## porous carbon-doped oxide (SiCOH) with a methyl-to-silicon ratio of 2:3 (Si27C18O45H54 supercell), one Cl2 molecule, in the limiting constriction of one cell, whose centre lies 2.77 Å from the nearest atom of the undistorted network, shortest contact 2.62 Å for Cl···H
rev-vdW-DF2 on r²SCAN+rVV10 geometries results
remark: not checked against measurements; the glass is a bond-switching model; for the intact gas, which may also react with the glass; a lower path may be missing; the top is approximate, as no saddle converged
permeation energy barrier ΔE_perm (top of the easiest pathway through the glass, with the free gas as zero): -0.24 eV
activation energy for diffusion, from the most stable site to the top of the easiest path through the glass: 0.21 eV

## bare Pt(111) slab, aniline adsorbed, 1.07 nm² supercell
transition-state theory on rev-vdW-DF2//r²SCAN+rVV10 results
remark: this method missed its lab check on desorption; its electronic state is in doubt
molecular desorption activation energy from the local Arrhenius slope at 250 °C: 2.12 eV
common logarithm of k_des in s⁻¹ for the molecularly adsorbed species leaving intact at 150 °C: -5.6
common logarithm of k_des in s⁻¹ for the molecularly adsorbed species leaving intact at 250 °C: -0.7
common logarithm of k_des in s⁻¹ for the molecularly adsorbed species leaving intact at 350 °C: 2.5
common logarithm of k_des in s⁻¹ for the molecularly adsorbed species leaving intact at 450 °C: 4.9

## corundum-type gallium oxide, substitutional zirconium on the gallium site, q = +1, n_def = 1 × 10²⁰ cm⁻³, no scattering by free carriers
HSE06 (partly with r²SCAN force constants) + T-matrix and Boltzmann transport results
remark: the same calculation in r2SCAN missed its lab check on dopants that give free carriers; the defect's scattering is probably a little low
κ_lat perpendicular to c at room temperature: 13.4 W/(m·K)
c-axis lattice thermal conductivity κL at room temperature: 14.5 W/(m·K)

## α-quartz SiO2(0001) with 9.7 geminal silanols per nm², then modified (added HF: 0.7 per nm²), recoil ejection of F from the surface, 1.44 nm² slab at 0 K, F launched at 10.22 eV along the outward normal from 2.44 Å below the top atom, 1 bond to substrate Si, single run
r²SCAN molecular dynamics results
sphere-integrated magnetic moment on the F after 5.39 fs: 0.00 Bohr magnetons
sphere-integrated magnetic moment on the F after 11.33 fs: 0.00 Bohr magnetons
sphere-integrated magnetic moment on the F after 16.97 fs: 0.00 Bohr magnetons
sphere-integrated magnetic moment on the F after 25.81 fs: 0.00 Bohr magnetons
sphere-integrated magnetic moment on the F after 34.54 fs: 0.33 Bohr magnetons
sphere-integrated magnetic moment on the F after 45.2 fs: 0.45 Bohr magnetons

## product complex of the gas-phase protolysis Cu(Me-amd) + CH3OH → Cu(CH3O) + HMe-amd, singlet; HMe-amd: N,N'-dimethylacetamidine, Me-amd: N,N'-dimethylacetamidinate
PBE0-D3(BJ)//ωB97X-D3(BJ) results
remark: not checked against measurements
relative enthalpy ΔH at 298 K (isolated reactants taken as zero): -139.9 kJ/mol

## a free-standing (101) film of 6 cation layers cut from rutile (P42/mnm) TiO2, 2×1 cell, with 5 H2O taken up on each face per 50 Å² cell
PBEsol on r²SCAN+rVV10 geometries results
remark: the same calculation in r2SCAN+rVV10 missed its lab check
surface energy σ (mean of both faces, relative to the crystal and free H2O at 0 K): -0.64 J m⁻²
[E(slab + n H2O) − E(bare slab) − n E(H2O)]/n: -1.101 eV

## W(110) (clean surface), C atom (in C8H22MoN4; bonded to 2 H and N, and to 3 W of the surface; one of 2 alike) of reacted Mo(NMe2)4 (split into C8H22MoN4 (on W) and 2 × H (on W)), 0.88 nm⁻² coverage
RPBE ΔSCF on r²SCAN+rVV10 geometries results
remark: not checked against measurements; other products may be lower
core-level C 1s binding-energy shift (relative to C bonded to 3 H and N in gaseous Mo(NMe2)4, after adding the adsorbate-free surface's work function): -0.68 eV

## orthorhombic TaNiGe [Pnma], crystal structure from r2SCAN, cell edges b, a, c in order of increasing length
r²SCAN + Boltzmann transport with a constant relaxation time results
remark: this method missed its lab check on Hall coefficients for a constant mean free path; a component's sign depends on the scattering that is assumed
low-field ordinary Hall constant at 295 K for a field applied along the a direction (positive if hole-like): 3.35 ×10⁻¹⁰ m³/C
ordinary low-field Hall coefficient RH for B ∥ b at 295 K (negative for electrons): 1.99 ×10⁻¹⁰ m³/C
295 K low-field ordinary Hall coefficient (B along c, electrons negative, holes positive): -0.574 ×10⁻¹⁰ m³/C
low-field ordinary Hall constant at 295 K, averaged over field directions (positive if hole-like): 1.59 ×10⁻¹⁰ m³/C

## single Hf-for-Al substitution 4.4 Å under the mixed Al–Ir termination of IrAl(110)
RPBE on rescaled rev-vdW-DF2 geometries results
remark: the same calculation in rev-vdW-DF2 missed its lab check on pure metals
substitutional energy of Hf at the Al site (μ_Hf and μ_Al from the pure solids): 0.29 eV

## hexagonal magnesium [P63/mmc], slip by 1/3[-12-10] on (10-10)
r²SCAN results
modulus of the Burgers vector for this slip: 3.180 angstrom

## amorphous In-Ga-Zn oxide (In:Ga:Zn = 1:1:2), O atom (bonded to 2 In and 2 Zn; 3.03 Å from the defect) at interstitial H (charge +1; as a hydroxyl; nearest metals Ga at 2.4 Å, Zn at 2.5 Å, Zn at 2.6 Å, Zn at 2.8 Å and Ga at 2.9 Å)
LAK on r²SCAN geometries results
remark: such values missed their lab check; a learned potential made the glass
electric quadrupole coupling constant C_Q of the O-17 nucleus: -2.20 MHz

## low-density non-crystalline InGaZnO4 (mass density 5.53 g/cm³), O atom (bonded to 2 In and 1 Ga; to 3 In and 1 Ga without the defect; 3.69 Å from the defect) at an O vacancy (charge 0; the missing O was bonded to 2 In and 1 Zn; nearest metals In at 1.6 Å, In at 1.9 Å, Zn at 3.4 Å, Zn at 3.4 Å and Zn at 3.5 Å)
LAK on r²SCAN geometries results
remark: such values missed their lab check; a learned potential made the glass
electric quadrupole coupling constant C_Q of the O-17 nucleus: 3.81 MHz

## cubic silicon [Fd-3m], stretched along [110], otherwise unconstrained
r²SCAN results
volume change at 15% tensile strain: 7.2 %
volume change at 17.5% tensile strain: 7.9 %
volume change at 20% tensile strain: 8.1 %
volume change at 22.5% tensile strain: 8.0 %
volume change at 25% tensile strain: 7.5 %
volume change at 27.5% tensile strain: 6.4 %

## surface-bound HCO on silicon-terminated NbSi2(10-12)
RPBE//rev-vdW-DF2 results
remark: the same calculation in rev-vdW-DF2 missed its lab check
ΔEf (vs. CH4(g), H2O(g), H2(g)): 1.92 eV

## an adlayer of CH3 on Mo(111), 1.2 nm² cell
rev-vdW-DF2 results
mean energy of adsorption per adsorbed species at 0.8 nm⁻² (more negative = stronger binding, zero = unbound): -2.44 eV
mean energy of adsorption per adsorbed species at 3.3 nm⁻² (more negative = stronger binding, zero = unbound): -2.48 eV
mean energy of adsorption per adsorbed species at 5.8 nm⁻² (more negative = stronger binding, zero = unbound): -2.46 eV
mean energy of adsorption per adsorbed species at 7.5 nm⁻² (more negative = stronger binding, zero = unbound): -2.39 eV
mean energy of adsorption per adsorbed species at 9.2 nm⁻² (more negative = stronger binding, zero = unbound): -2.23 eV
mean energy of adsorption per adsorbed species at 10.0 nm⁻² (more negative = stronger binding, zero = unbound): -2.11 eV

## CHCHCCH(ads) → CHCHCC(ads) + H(ads) on the Ru(10-15) surface
harmonic transition-state theory on rev-vdW-DF2 results
remark: this method missed its lab check on barriers
log10 of the forward rate coefficient in s⁻¹ at 200 °C: 8.7
log10 of the forward rate coefficient in s⁻¹ at 300 °C: 9.5
log10 of the forward rate coefficient in s⁻¹ at 400 °C: 10.1
300 °C reverse rate constant per site at unit coverages, log10(k/s⁻¹): 6.4